Calculated properties

monoclinic AgCr$_3$O$_8$ (#12) by r2SCAN+U+rVV10 -> formation energy -1.6 eV per atom
monoclinic Ba$_3$InN (#12) by r2SCAN meta-GGA -> formation energy -0.6 eV per atom
trigonal Ti$_3$NbIn$_2$N$_2$ (#156) by DFT (PBEsol) -> formation energy -1.1 eV per atom
orthorhombic AgSbS (#62) by HSEsol -> formation energy -0.1 eV per atom
monoclinic MgTi$_2$O$_4$ (#9) by r2SCAN+U -> formation energy -3.0 eV per atom
cubic AsTe (#225) by r2SCAN meta-GGA -> formation energy 0.2 eV per atom
orthorhombic ErAsSe (#62) by r2SCAN+rVV10 -> formation energy -1.7 eV per atom
monoclinic ZnZrNb$_2$O$_8$ (#3) by r2SCAN+rVV10 -> formation energy -3.0 eV per atom
orthorhombic FeIrO$_4$ (#65) by r2SCAN+U -> formation energy -1.3 eV per atom
tetragonal Sr$_2$ZnGe$_2$O$_7$ (#113) by r2SCAN meta-GGA -> formation energy -2.4 eV per atom
orthorhombic AlSiP$_3$ (#62) by r2SCANh -> formation energy -0.4 eV per atom
Cr6Re7 (R-3m) by r2SCAN meta-GGA -> formation energy 0.1 eV per atom